{"compound": "monoclinic Al4SnO8", "space_group": "C2/m", "method": "HSE06", "cell volume per atom [Å^3/atom]": 10.5}
{"compound": "FeSi-type RuSi", "space_group": "P213", "method": "PBEsol, with HSE06's band energies", "relative contribution of acoustic phonons to the resistivity for conduction electrons, to the nearest 5 per cent [%]": 30, "τm (electrons) [fs]": 11, "electron mobility along the highest-mobility axis (full matrix elements) [cm2/V·s]": 9, "thermopower magnitude at an electron density of 10¹⁸ cm⁻³ from the same model [uV/K]": 760, "conduction-band density-of-states mass from the HSE06 band structure [m_0]": 15.25, "μ(m*_DOS/m0)^(3/2) for electrons [cm2/V·s]": 540}
{"compound": "rhombohedral K3Cu3As2", "space_group": "R-3m", "method": "HSE06", "theoretical VBM–CBM gap [eV]": 2.05}
{"compound": "tetragonal VPd6Al", "space_group": "P4/mmm", "system": "pair: Al V", "method": "PET-OMATPES, in a cluster expansion on structures that the potential relaxed and DFT didn't", "order–disorder transition temperature from an MLIP-based cluster expansion [K]": 270, "temperature for complete loss of chemical long-range order from an MLIP cluster expansion (CE) [K]": 280, "proportion of antisites at 1000 K predicted by a cluster expansion of machine learning interatomic potential energies [%]": 50, "cluster-expansion ordering energy based on a machine-learned interatomic potential [meV atom⁻¹]": 4}
{"compound": "trigonal Bi3Se2S", "space_group": "P-3m1", "method": "r2SCAN+rVV10", "cell volume per atom [Å^3/atom]": 29.3}
{"compound": "tetragonal Mg4TeSe2S", "space_group": "P-4m2", "method": "r2SCANh", "electronic dielectric constant": 4.28, "min ω_opt(Γ) [cm⁻¹]": 55, "frequency of the highest optical mode at the Γ point (LO–TO splitting included) [cm⁻¹]": 366}
{"compound": "wurtz-stannite Cu2CdSiSe4", "method": "r2SCAN+rVV10", "r2SCAN phonon thermal conductivity in the a direction at 300 K from Boltzmann transport theory [W m-1 K-1]": 3.06, "lattice thermal conductivity along the b axis at 300 K (BTE, r2SCAN) [W m-1 K-1]": 2.14, "κL along c at 300 K (r2SCAN-BTE) [W m-1 K-1]": 3.13, "mean free path above which phonons carry half of the heat at 300 K (Boltzmann transport, r²SCAN) [nm]": 132.1, "isotope-pure κph at T = 300 K, averaged over directions (BTE, r2SCAN) [W m-1 K-1]": 2.80, "Γ_4ph/Γ_total of heat-carrying phonons at 300 K (r2SCAN, BTE) [%]": 16.0}
{"compound": "tetragonal MnPd6Tl", "space_group": "I4mm", "method": "r²SCAN", "remark": "the magnetic order is undecided", "magnetic moment [Bohr magnetons per atom]": 0.64}
{"compound": "trigonal LaNiI", "space_group": "P-3m1", "method": "r2SCAN+rVV10", "magnetic moment [Bohr magnetons per atom]": 0.00}
{"compound": "tetragonal GaVO4", "space_group": "I-4", "method": "HSE06", "magnetic moment [Bohr magnetons per atom]": 0.00}
{"compound": "TbPd2Si2", "space_group": "I4/mmm", "method": "r²SCAN", "remark": "4f moments left out", "magnetic moment [Bohr magnetons per atom]": 0.00}
{"compound": "monoclinic Y5S6", "space_group": "C2/m", "method": "r2SCAN+rVV10", "shear modulus of elasticity [GPa]": 51, "tensile modulus [GPa]": 126}